Calculated properties

Al16 Ba2 Pt9 (No. 71) by r²SCAN => absorption cross section per unit volume of a small sphere in water from 400 to 700 nm 22 μm²/μm³, absorption cross section per unit volume of a small sphere in water from 700 to 1350 nm 5.0 μm²/μm³
In1 La1 Ni1 Rh1 (No. 51) by r²SCAN => absorption cross section per unit volume of a small sphere in water from 400 to 700 nm 18 μm²/μm³, absorption cross section per unit volume of a small sphere in water from 700 to 1350 nm 5.4 μm²/μm³
SrRh2Zn (R-3m) by r²SCAN => absorption cross section per unit volume of a small sphere in water from 400 to 700 nm 16 μm²/μm³, absorption cross section per unit volume of a small sphere in water from 700 to 1350 nm 4.9 μm²/μm³
P1 Sc1 Te1 (No. 62) by r²SCAN => absorption cross section per unit volume of a small sphere in water from 400 to 700 nm 8.0 μm²/μm³, absorption cross section per unit volume of a small sphere in water from 700 to 1350 nm 2.1 μm²/μm³
Mo1 Ti2 (No. 62) by r²SCAN => absorption cross section per unit volume of a small sphere in water from 400 to 700 nm 9.7 μm²/μm³, absorption cross section per unit volume of a small sphere in water from 700 to 1350 nm 3.5 μm²/μm³
Au1 Ba1 Ga2 In1 (No. 44) by r²SCAN => absorption cross section per unit volume of a small sphere in water from 400 to 700 nm 17 μm²/μm³, absorption cross section per unit volume of a small sphere in water from 700 to 1350 nm 5.3 μm²/μm³
LaZn3Ga4 (P4/mmm) by r²SCAN => absorption cross section per unit volume of a small sphere in water from 400 to 700 nm 10 μm²/μm³, absorption cross section per unit volume of a small sphere in water from 700 to 1350 nm 4.0 μm²/μm³
Ir2 La2 Zn3 (No. 12) by r²SCAN => absorption cross section per unit volume of a small sphere in water from 400 to 700 nm 15 μm²/μm³, absorption cross section per unit volume of a small sphere in water from 700 to 1350 nm 5.4 μm²/μm³
Ag1 Al3 Cu4 (No. 51) by r²SCAN => absorption cross section per unit volume of a small sphere in water from 400 to 700 nm 13 μm²/μm³, absorption cross section per unit volume of a small sphere in water from 700 to 1350 nm 5.0 μm²/μm³
Hf1 Mn1 Rh1 Zr1 (No. 99) by r²SCAN => absorption cross section per unit volume of a small sphere in water from 400 to 700 nm 10 μm²/μm³, absorption cross section per unit volume of a small sphere in water from 700 to 1350 nm 4.8 μm²/μm³
Pd9InSb2 (P4/mmm) by r²SCAN => absorption cross section per unit volume of a small sphere in water from 400 to 700 nm 13 μm²/μm³, absorption cross section per unit volume of a small sphere in water from 700 to 1350 nm 2.9 μm²/μm³
Ga3 Y2 Zn1 (No. 156) by r²SCAN => absorption cross section per unit volume of a small sphere in water from 400 to 700 nm 14 μm²/μm³, absorption cross section per unit volume of a small sphere in water from 700 to 1350 nm 6.2 μm²/μm³